First-principles data

1. the gas-phase dissociation SnMe2Cl2 → SnMe2Cl + Cl: B2GP-PLYP-D3(BJ)//ωB97X-D3(BJ) (remark: not checked against measurements) bond dissociation energy at 0 K 4.01 eV
2. amorphous indium gallium zinc oxide with an atomic ratio of In:Ga:Zn = 2:1:1, O atom (neighbours Ga at 1.90 Å (which has 6 O), Zn at 2.02 Å (4 O), In at 2.12 Å (5 O), In at 2.29 Å (6 O)), defect-free, quenched sample 3: r2SCAN (remark: not checked against measurements; a learned potential made the glass) initial-state O 1s binding-energy shift (relative to its element's mean in the defect-free film) 0.05 eV